Simulation summary

1. strontium cobalt ruthenium germanide SrCoRuGe2 in I-4m2, neutral cobalt vacancy, vs. pure elements, 25 atoms/cell: HSE06 (remark: doubtful: it includes the strain energy of another functional's geometry) energy of formation 1.06 eV
2. Cd7SnS2Se6 in P1, neutral sulfur vacancy (next to 4 Cd and 2 Sn), vs. pure elements, 32 atoms/cell: r2SCAN energy of formation 2.43 eV
3. rubidium palladium sulfide Rb2Pd3S4 in Fddd: HSE06 calculated bandgap energy 2.27 eV
4. Hf2SSe3, free-standing 2D crystal: HSE06 EA 4.83 eV
5. calcium ruthenium silver oxide Ca2RuAgO6 in R3, neutral silver vacancy, vs. pure elements, 40 atoms/cell: vdW-DF-cx (remark: doubtful: it includes the strain energy of another functional's geometry) energy of formation 1.37 eV
6. CuSn2 in Fm-3m: r2SCAN+SOC mean atomic volume 22.1 A^3/atom
7. SbSe in C2/m, sheet, 1 layer: HSE06+D3(BJ) (remark: doubtful: it includes the strain energy of another functional's geometry) formation energy from the elements 0.04 eV atom⁻¹
8. monoclinic Gd2O3 in C2/m, calcium-on-gadolinium substitution (site 2 of 3), 1-in-12 replacement: PET-OMat-S (machine-learned potential) substitution energy 2.18 eV